Within DFT (r2SCAN), TiHfCN in P3m1 is found to have a volume of 11.0 Å³/atom.